H at an interstitial site in low-density amorphous InGaZnO4, ρ = 5.53 g cm⁻³ (sample mean, EF at the conduction-band edge, referenced to ½H2) was studied in HSE06 hybrid DFT (remark: a learned potential made the glass; the activation energy is too high, to judge by measurements), where its lowest formation energy plus long-range migration barrier (charge +1) equals 0.39 eV.